DFT results

| compound | symmetry | system | method | remark | result |
|---|---|---|---|---|---|
| Co-Pt compound Co₂Pt | P3̄m1, No. 164 | - | WC | - | net magnetic moment 1.2 μB per atom |
| Zr-Ni-Ga compound Zr₄NiGa | P4/mcc, No. 124 | at 6 GPa | AM05 | - | volume 18 Å³ per atom |
| SrAuO2 | Cmmm | - | MS2 | - | density of states within about 0.2 eV of the Fermi level 0.065 states/eV per atom |
| CoNi₇Si₂Ge₂ | Pm, No. 6 | ε_biax = -2% in the (010) plane | GGA-PBEsol | - | density of states within about 0.4 eV of the Fermi level 0.487 states/eV per atom; energy relative to the unstrained cell 8.084 meV/atom; mean in-plane stress, positive in tension -6.190 GPa |
| tantalum molybdenum boride (TaMo₂B₂) | P4/mbm, No. 127 | ε_biax = +2.4% in the (001) plane | r2SCAN+SOC | - | density of states within about 0.2 eV of the Fermi level 0.512 states/eV per atom; energy relative to the unstrained cell 25.02 meV/atom; mean in-plane stress, positive in tension 13.46 GPa |
| Fe2Pd7 | P-62m | on the lattice of Fe2Ni7 | optPBE-vdW | - | net magnetic moment 0.9 μB per atom |
| Mn-Mo-Pt-Ni compound Mn₂Mo₃Pt₂Ni₃ | P4/mmm, No. 123 | +2% (110) biaxial strain, out-of-plane dimension fixed | GGA-PBEsol | - | mean distance to the nearest neighbour 2.618 Å; shortest distance from Mo to its first shell of neighbours 2.633 Å; longest distance from Mo to its first shell of neighbours 2.802 Å |
| AgTlBr₂Cl₂ | Cm, No. 8 | - | B1WC | - | computed smallest direct gap 2.021 eV |
| U-Cu compound UCu₂ | Cmcm, No. 63 | - | rVV10 | doubtful: it includes the strain energy of another functional's geometry | formation energy 0.2 eV per atom |
| Sr-Pd-Al compound SrPdAl₂ | P2₁/m, No. 11 | - | optB88-vdW | - | density of states within about 0.4 eV of the Fermi level 0.470 states/eV per atom |
| P₂TeSeS | C2/m, No. 12 | - | PET-OMat-S+D3(BJ) (machine-learned potential) | - | formation energy 0.0 eV per atom |
| TaW₃S₄Te₄ | Pm, No. 6 | - | rev-vdW-DF2 | - | density of states within about 0.4 eV of the Fermi level 0.300 states/eV per atom |